{"formula": "monoclinic C5FeO5", "sg": "C2/c", "case": "4.5 GPa", "xc": "rVV10", "lowest q = 0 optical phonon frequency ν_opt (minus sign if imaginary) [cm-1]": 40.20}
{"formula": "tetragonal Sr2ZrO2Te2", "sg": "I4/mmm", "xc": "LDA", "lowest q = 0 optical phonon frequency ν_opt (minus sign if imaginary) [cm-1]": 66.22, "strong optical absorption onset E_onset at 10 μm⁻¹ [eV]": 1.734, "reflectance at 589 nm [%]": 31.50, "refractive index at 589 nm": 3.337, "extinction coefficient at 589 nm": 0.823, "refractive index at 193 nm": 1.652}
{"formula": "rhombohedral Mo15Sn2Se19", "sg": "R-3c", "xc": "PBEsol", "lowest q = 0 optical phonon frequency ν_opt (minus sign if imaginary) [cm-1]": 22.56}
{"formula": "orthorhombic K2FeSe2", "sg": "Ibam", "xc": "PBEsol", "lowest q = 0 optical phonon frequency ν_opt (minus sign if imaginary) [cm-1]": 57.18}